Computed values

r²SCAN predicts that Ca5ZnO6 (C2/m) has a volume of 13.1 Å³/atom. OFR2 gives a neutral Ca antisite on the Pb site (Ca_{Pb}) in CaPbHf2O6 (Imm2) (40-atom cell, from the pure elements) (remark: doubtful: it includes the strain energy of another functional's geometry) a defect formation energy of -3.95 eV.